When the reaction Si-H + HCl → Si-Cl + H2 of one molecule with one Si-H bond in amorphous Si46N32C26H28 (SiCN:H, [H] = 21 at.%) (one typical 1.5 Å bond, first coordination shell of the target Si: 1 × H at 1.50 Å and 3 × C at 1.82, 1.84, 1.88 Å, leaving H 1-fold coordinated by Si) is calculated with transition-state theory on r²SCAN+rVV10 (remark: not checked against measurements; the glass is a bond-switching model; other bonds change too; this glass's gap and easiest reactions may be those of defects; no tunnelling or back reaction), the log10 of the rate constant in s⁻¹ from the pre-reaction complex at 400 °C is 9.4, the log₁₀ k_eff (effective rate per bond in s⁻¹, equilibrium with 1 bar gas, 400 °C) is -3.8, the log10 of the rate constant in s⁻¹ from the pre-reaction complex at 900 °C is 11.1 and the log₁₀ k_eff (effective rate per bond in s⁻¹, equilibrium with 1 bar gas, 900 °C) is 0.4.

When the reaction Na-O + H2 → Na-H + H-O of one molecule with one Na-O bond in amorphous phase of Na2Si2O5 (for cleavage of one typical Na–O bond of length 2.24 Å, Na center bound to 5 O, departing O bound to 1 Si and 3 Na, angles at O of 86°, 116° and 120° to the bond) is calculated with transition-state theory on r²SCAN+rVV10 (remark: not checked against measurements; a learned potential made the glass; other bonds change too; may be several orders of magnitude too high; the search is unsure in glasses with a metal; rough, as the saddle's unstable mode wasn't resolved; the attacked bond doesn't fully break; no tunnelling or back reaction), the log10 of the rate constant in s⁻¹ from the pre-reaction complex at 25 °C is -0.9.

We ran RPBE + harmonic transition-state theory on rescaled rev-vdW-DF2 geometries and vibrations on outward diffusion of F at the Si-terminated tetragonal WSi2(112) surface (the most weakly bound atom of an adsorbed layer of 4.8 F atoms/nm² (4 per cell), with the others left on the surface, from its most stable site up to 2.15 Å deep to that on the surface) (remark: not checked against measurements; a host atom moved far off its site; the saddle leads to a state with another adatom moved) and found that its log₁₀ k (T = 200 °C, k in s⁻¹) is 2.9, its log₁₀ k (T = 300 °C, k in s⁻¹) is 4.7 and its log₁₀ k (T = 400 °C, k in s⁻¹) is 5.9.

We ran transition-state theory on r²SCAN+rVV10 on the reaction Ge-Se + H2S → Ge-SH + H-Se of one molecule with one Ge-Se bond in amorphous phase of GeSe2 (at one 2.39 Å bond picked as typical, with the attacked Ge bonded to 4 Se, and the leaving Se to 1 Se and 1 Ge at an angle of 102° to the bond) (remark: not checked against measurements; a learned potential made the glass; may be several orders of magnitude too high; the highest of 3 saddles; no tunnelling or back reaction) and found that its log10 of the rate constant in s⁻¹ from the pre-reaction complex at 25 °C is 2.4.

We ran transition-state theory on r²SCAN+rVV10 on the reaction Si-CH3 + HBr → Si-Br + CH4 of one molecule with one Si-CH3 bond in amorphous SiC:H dielectric whose H atomic fraction is 42% (represented by Si40C44H60) (for cleavage of one typical Si–C bond of length 1.89 Å, Si center bound to 4 C, departing C bound to 3 H and 1 Si, angles at C of 111°, 111° and 112° to the bond) (remark: not checked against measurements; the glass is a bond-switching model; may be several orders of magnitude too high; no tunnelling or back reaction) and found that its log10 of the rate constant in s⁻¹ from the pre-reaction complex at 25 °C is 0.8 and its log₁₀ k_eff (effective rate per bond in s⁻¹, equilibrium with 1 bar gas, 25 °C) is -21.7.

We ran BEEF-vdW + harmonic transition-state theory on rescaled rev-vdW-DF2 geometries and vibrations on out-diffusion of hydrogen at the stepped (10-15) surface of ruthenium (H coverage 9.9 nm⁻² (10 atoms/cell), the most weakly held atom returning from its lowest-energy site at depth ≤2.15 Å to its lowest-energy surface site, the rest remaining adsorbed, no tunneling) (remark: not checked against measurements) and found that its log₁₀ k (T = 200 °C, k in s⁻¹) is 8.8, its log₁₀ k (T = 300 °C, k in s⁻¹) is 9.5 and its log₁₀ k (T = 400 °C, k in s⁻¹) is 10.1.

We ran rev-vdW-DF2 + harmonic transition-state theory on outward F diffusion at Cu(111) (least strongly bound atom of the F adlayer (5.9 nm⁻², 3 per cell), from its lowest-energy site within 2.15 Å below the surface to its lowest-energy adsorption site, other adatoms remaining on the surface) (remark: not checked against measurements; a host atom moved far off its site; metastable, as a structure with another adatom moved lies lower; a lower route may have been missed; rough, as the saddle is mainly a motion of other atoms; the saddle leads to a state with another adatom moved) and found that its log₁₀ k (T = 200 °C, k in s⁻¹) is 11.9, its log₁₀ k (T = 300 °C, k in s⁻¹) is 12.0 and its log₁₀ k (T = 400 °C, k in s⁻¹) is 12.1.

We ran RPBE + harmonic transition-state theory on rescaled rev-vdW-DF2 geometries and vibrations on inward diffusion of H at the N-terminated ε-TaN(10-11) surface (1.2 H atoms/nm², from its most stable site on the surface to that up to 2.15 Å deep, no tunneling) (remark: not checked against measurements) and found that its log₁₀ k (T = 200 °C, k in s⁻¹) is -2.0, its log₁₀ k (T = 300 °C, k in s⁻¹) is 0.7 and its log₁₀ k (T = 400 °C, k in s⁻¹) is 2.5.

When outward diffusion of F at the Al-terminated θ-CuAl2(001) surface (the most weakly bound atom of an adsorbed layer of 9.6 F atoms/nm² (7 per cell), with the others left on the surface, from its most stable site up to 2.15 Å deep to that on the surface) is calculated with r²SCAN+rVV10 + harmonic transition-state theory on rescaled rev-vdW-DF2 geometries and vibrations (remark: not checked against measurements; the layer reconstructs the surface, and other reconstructions may be lower; a whole plane shifted sideways, so it may depend on the slab's size; metastable, as a structure with a displaced host atom lies lower; the saddle leads to a state with a displaced host atom), the log₁₀ k (T = 200 °C, k in s⁻¹) is 9.0, the log₁₀ k (T = 300 °C, k in s⁻¹) is 9.7 and the log₁₀ k (T = 400 °C, k in s⁻¹) is 10.1.

We ran RPBE + harmonic transition-state theory on rescaled rev-vdW-DF2 geometries and vibrations on H diffusion toward the bulk at the Mo(100) surface (H coverage 15.1 nm⁻² (12 atoms/cell), the most weakly held adatom going from its lowest-energy surface site to its lowest-energy site at depth ≤2.15 Å, the rest remaining adsorbed, no tunneling) (remark: not checked against measurements) and found that its log₁₀ k (T = 200 °C, k in s⁻¹) is 1.0, its log₁₀ k (T = 300 °C, k in s⁻¹) is 3.1 and its log₁₀ k (T = 400 °C, k in s⁻¹) is 4.6.

We ran rev-vdW-DF2 + harmonic transition-state theory on inward migration of F at the ZrSi2(021) surface with Si termination (axes c < a < b, 1.6 F atoms/nm², from the most stable surface site to the most stable site within 2.58 Å below the surface) (remark: not checked against measurements) and found that its log₁₀ k (T = 200 °C, k in s⁻¹) is -17.6, its log₁₀ k (T = 300 °C, k in s⁻¹) is -12.3 and its log₁₀ k (T = 400 °C, k in s⁻¹) is -8.6.

When inward H diffusion at the C54 TiSi2(131) surface with Si/Ti termination (axes a < b < c, the most weakly bound atom of an adsorbed layer of 9.5 H atoms/nm² (7 per cell), with the others left on the surface, from its most stable site on the surface to that up to 2.15 Å deep, no tunneling) is calculated with r²SCAN+rVV10 + harmonic transition-state theory on rescaled rev-vdW-DF2 geometries and vibrations (remark: not checked against measurements), the log₁₀ k (T = 200 °C, k in s⁻¹) is 3.2, the log₁₀ k (T = 300 °C, k in s⁻¹) is 4.9 and the log₁₀ k (T = 400 °C, k in s⁻¹) is 6.1.

We ran rev-vdW-DF2 + harmonic transition-state theory on B diffusion toward the bulk at the Rh(110) surface (from the most stable adsorbed state of B to its most stable absorbed state at depth ≤ 2.15 Å, at 1.6 atoms/nm²) (remark: not checked against measurements) and found that its log₁₀ k (T = 200 °C, k in s⁻¹) is 6.1, its log₁₀ k (T = 300 °C, k in s⁻¹) is 7.3 and its log₁₀ k (T = 400 °C, k in s⁻¹) is 8.1.